We ran RPBE on r2SCAN geometries on Ir migration by the vacancy mechanism in OsAl (Pm-3m) (on Al's site, paired with a vacancy of Al) (remark: not checked against measurements; an upper bound; activation energies built on it missed their lab check) and found that its migration barrier in all three dimensions is 4.36 eV and its highest saddle-point energy for solute jumps, relative to the most stable solute–vacancy pair is 2.32 eV.
We ran RPBE on diffusion of the Si vacancy along the coincidence interface of Si-terminated NiSi2(111) with O-terminated α-quartz SiO2(0001) (commensurate 7:4 interface supercell, rotated 19.1°, SiO2 strained 2.4%/2.4%) (remark: the same calculation in r2SCAN missed its lab check; an idealized interface) and found that its migration energy barrier in the [-101] direction is 1.51 eV, its migration energy barrier in the [1-21] direction is 1.51 eV, its lowest activation energy for migration along the boundary minus that in the bulk is 0.31 eV and its migration barrier in the easiest direction minus the bulk's, plus the segregation energy is 0.17 eV.
We ran RPBE on diffusion of the pair of substitutional W and a vacancy on Si sites along the (211) twin boundary in C11b MoSi2 (remark: not checked against measurements) and found that its migration energy barrier in the [1-20] direction is 2.77 eV, its migration energy barrier in the [21-5] direction is 3.31 eV and its lowest activation energy for migration along the boundary minus that in the bulk is 1.74 eV.
We ran optB86b-vdW on r2SCAN geometries on interstitial iron (Fe_i) diffusion in Ti2AlC (P63/mmc, no. 194) (remark: not checked against measurements) and found that its barrier to migration parallel to the (001) plane is 0.37 eV, its upper bound on the 3D migration barrier is 4.57 eV and its solution energy at the highest saddle point, relative to bulk Fe is 1.59 eV.
When vacancy-mediated migration of osmium in Mo3Si (Pm-3n, no. 223) (Mo-site substitutional–vacancy pair, vacancy also on the Mo site) is calculated with optB86b-vdW on r2SCAN geometries (remark: not checked against measurements; an upper bound; activation energies built on it missed their lab check), the migration barrier in all three dimensions is 2.86 eV and the highest saddle-point energy for solute jumps, relative to the most stable solute–vacancy pair is 2.42 eV.
When interstitial silver (Ag_i) diffusion in MoC (P-6m2, no. 187) is calculated with PBEsol on r2SCAN geometries (remark: not checked against measurements), the barrier to migration parallel to the (001) plane is 1.90 eV, the migration barrier in all three dimensions is 3.57 eV, the solution energy at the highest saddle point, relative to bulk Ag is 13.09 eV, the true interstitial energy above the ground-state configuration on a host lattice site is 1.39 eV and the activation energy for migration as a true interstitial, with no stop on a host atom's site is 3.61 eV.
When diffusion of the pair of substitutional W and a vacancy on Al sites along the Σ5 (210)[001] symmetric tilt grain boundary in L12 Al3Sc is calculated with RPBE (remark: not checked against measurements), the migration energy barrier in the [001] direction is 1.37 eV, the migration energy barrier in the [1-20] direction is 1.96 eV, the lowest activation energy for migration along the boundary minus that in the bulk is -0.80 eV and the migration barrier in the easiest direction minus the bulk's, plus the segregation energy is -1.95 eV.
We ran PBEsol on r2SCAN geometries on interstitial platinum (Pt_i) diffusion in Ni3Si (Pm-3m, no. 221) (remark: not checked against measurements) and found that its migration barrier in all three dimensions is 1.55 eV and its solution energy at the highest saddle point, relative to bulk Pt is 5.21 eV.
When vacancy-mediated migration of zinc in Ti2AlN (P63/mmc, no. 194) (Al-site substitutional–vacancy pair, vacancy also on the Al site) is calculated with PBEsol on r2SCAN geometries (remark: not checked against measurements; activation energies built on it missed their lab check), the barrier to migration parallel to the (001) plane is 0.74 eV and the highest saddle-point energy for solute jumps, relative to the most stable solute–vacancy pair is 0.67 eV.